According to TASK on r2SCAN geometries, W-doped MgZnO2 (Pmc2₁) with 3.12% of the Mg sites replaced by W (6.6×10²⁰ cm⁻³) (ordered alloy host, neutral dopants in a periodic supercell, lattice fixed at undoped r2SCAN values, C_s site, without spin-orbit coupling) (remark: the same calculation in HSE06 missed its lab check; another form is close in energy, and other methods may prefer it) has a Burstein–Moss shift of the undoped host at the same electron concentration in the rigid-band approximation of 0.695 eV, a m*_opt (undoped host, rigid bands, same electron concentration) of 0.459 m_e and an unscreened plasmon energy of the undoped host at matched electron density in the rigid-band approximation (RBA) of 1.41 eV.
At the TASK on r2SCAN geometries level, GaSb (space group F-43m) doped with Si to 1.1×10²¹ cm⁻³ (6.25% substitution of Ga) (regular array of uncharged dopant atoms, r2SCAN+rVV10-optimized cell of the undoped host, spin-orbit effects omitted) (remark: the same calculation in HSE06 missed its lab check; the sampled k-points may miss some valleys) shows a shift of the absorption edge to higher energy in the dopant-free host with the same number of extra electrons in jellium of 0.744 eV, a m*_e,opt of the undoped host at matched carrier density with jellium compensation of 0.202 m_e and an unscreened ħω_p (undoped host, same electron count, jellium background) of 2.74 eV.
At the LAK on r2SCAN geometries level, rutile GeO2 (P42/mnm) with Sb on 6.25% of the Ge sites (2.2×10²¹ cm⁻³) (periodic array of neutral dopants, at the undoped r2SCAN lattice, no spin-orbit coupling) (remark: the same calculation in HSE06 missed its lab check) shows a Burstein–Moss shift of the undoped host at the same electron concentration in the rigid-band approximation of 1.848 eV, a m*_opt (undoped host, rigid bands, same electron concentration) of 0.553 m_e and an unscreened plasmon energy of the undoped host at matched electron density in the rigid-band approximation (RBA) of 2.36 eV.
According to TASK on r2SCAN geometries, InP (space group F-43m) doped with Ca to 1.2×10²¹ cm⁻³ (6.25% substitution of In) (regular array of uncharged dopant atoms, r2SCAN+rVV10-optimized cell of the undoped host, spin-orbit effects omitted) (remark: the same calculation in HSE06 missed its lab check) has a blue shift of the absorption edge of 0.587 eV, a hole conductivity effective mass of 0.728 m_e and an unscreened free-carrier plasma energy of 1.52 eV.
According to LAK on r2SCAN geometries, In-site-doped In2O3 (Ia-3) with [P]/([P] + [In]) = 3.12% (9.5×10²⁰ cm⁻³) (ordered array of neutral impurities, 6 nearest-neighbor O, pure host's r2SCAN lattice, local symmetry 2, spin-orbit coupling neglected) (remark: the same calculation in HSE06 missed its lab check) has a Burstein–Moss shift of the undoped host at the same electron concentration in the rigid-band approximation of 1.680 eV, a m*_opt (undoped host, rigid bands, same electron concentration) of 0.463 m_e and an unscreened plasmon energy of the undoped host at matched electron density in the rigid-band approximation (RBA) of 2.39 eV.
According to HSE06 on r2SCAN geometries, In-site-doped In2O3 (Ia-3) with [Re]/([Re] + [In]) = 3.12% (9.5×10²⁰ cm⁻³) (ordered array of neutral impurities, 6 nearest-neighbor O, pure host's r2SCAN lattice, local symmetry -3, spin-orbit coupling neglected) (remark: this method missed its lab check) has a Burstein–Moss shift of the undoped host at the same electron concentration in the rigid-band approximation of 1.213 eV, a m*_opt (undoped host, rigid bands, same electron concentration) of 0.375 m_e and an unscreened plasmon energy of the undoped host at matched electron density in the rigid-band approximation (RBA) of 1.87 eV.
According to TASK on r2SCAN geometries, ZnTe (F-43m) with As on 3.12% of the Te sites (5.6×10²⁰ cm⁻³) (periodic array of neutral dopants, at the undoped r2SCAN+rVV10 lattice, no spin-orbit coupling) (remark: the same calculation in HSE06 missed its lab check) has a band-filling shift of the absorption edge for as many holes in the rigid bands of the dopant-free host of 0.281 eV, a m_opt (pristine host, rigid-band model, equal hole density) of 0.518 m_e and an unscreened plasma frequency ħω_p (rigid-band model of the undoped host, same hole density) of 1.22 eV.
At the HSE06 on r2SCAN geometries level, β-Ga2O3 (C2/m) with I on 5.56% of the O sites (3.2×10²¹ cm⁻³) (periodic array of neutral dopants, site beside 3 Ga (1 of them tetrahedral), at the undoped r2SCAN lattice, no spin-orbit coupling) (remark: this method missed its lab check) shows a Burstein–Moss shift of the undoped host at the same electron concentration in the rigid-band approximation of 1.958 eV, a m*_opt (undoped host, rigid bands, same electron concentration) of 0.564 m_e and an unscreened plasmon energy of the undoped host at matched electron density in the rigid-band approximation (RBA) of 2.78 eV.
According to LAK on r2SCAN geometries, ZnSe (space group F-43m) doped with Na to 1.4×10²¹ cm⁻³ (6.25% substitution of Zn) (regularly spaced neutral dopants, constrained to the pristine r2SCAN cell, no SO coupling) (remark: the same calculation in HSE06 missed its lab check) has a band-filling shift of the absorption edge for as many holes in the rigid bands of the dopant-free host of 0.414 eV, a m_opt (pristine host, rigid-band model, equal hole density) of 0.741 m_e and an unscreened plasma frequency ħω_p (rigid-band model of the undoped host, same hole density) of 1.60 eV.
According to DFT (r2SCAN), Sb-substituted InGaZnO4 (R3m, 25% of the Zn sublattice, 3.1×10²¹ cm⁻³) (layer-segregated Ga–Zn crystal, periodic neutral dopants, host r2SCAN lattice, Wyckoff site symmetry 1, SOC off) (remark: the same calculation in HSE06 missed its lab check; the host is distorted throughout the cell; another form is close in energy, and other methods may prefer it) has a Burstein–Moss shift of the undoped host at the same electron concentration in the rigid-band approximation of 1.984 eV, a m*_opt (undoped host, rigid bands, same electron concentration) of 0.659 m_e and an unscreened plasmon energy of the undoped host at matched electron density in the rigid-band approximation (RBA) of 2.53 eV.
At the LAK on r2SCAN geometries level, AlN (P63mc) with O on 1.39% of the N sites (6.7×10²⁰ cm⁻³) (periodic array of neutral dopants, at the undoped r2SCAN lattice, no spin-orbit coupling) (remark: the same calculation in HSE06 missed its lab check; the sampled k-points may miss some valleys) shows a shift of the absorption edge to higher energy in the dopant-free host with the same number of extra electrons in jellium of 0.779 eV, a m*_e,opt of the undoped host at matched carrier density with jellium compensation of 0.455 m_e and an unscreened ħω_p (undoped host, same electron count, jellium background) of 1.42 eV.
At the LAK on r2SCAN geometries level, InGaZnO4 (space group R3m) with 6.25% Tl substitution on the Zn sublattice (7.7×10²⁰ cm⁻³) (crystalline, Ga and Zn in distinct layers, ordered neutral dopants, lattice constants fixed at pristine r2SCAN values, SOC neglected) (remark: the same calculation in HSE06 missed its lab check) shows a Burstein–Moss shift of the undoped host at the same electron concentration in the rigid-band approximation of 0.979 eV, a m*_opt (undoped host, rigid bands, same electron concentration) of 0.394 m_e and an unscreened plasmon energy of the undoped host at matched electron density in the rigid-band approximation (RBA) of 1.64 eV.